Compound; Method; Remark; Rate per path of exchange with a surface atom (25 °C) [s⁻¹]; Rate per path of exchange with a surface atom (100 °C) [s⁻¹]; Rate per path of exchange with a surface atom (250 °C) [s⁻¹]; Rate per path of exchange with a surface atom (400 °C) [s⁻¹]
lone Co adatom on the Pb-alloyed Cu(100) surface, with Pb in 25% of top-layer sites; transition-state theory on RPBE with r2SCAN+rVV10's prefactor; "not checked against measurements; the adatom is metastable, as it's lower once it enters or rearranges the surface; the added element's arrangement is assumed; the prefactor is assumed, and may be tenfold off"; 8.3e+08; 4.5e+09; 3.1e+10; 9e+10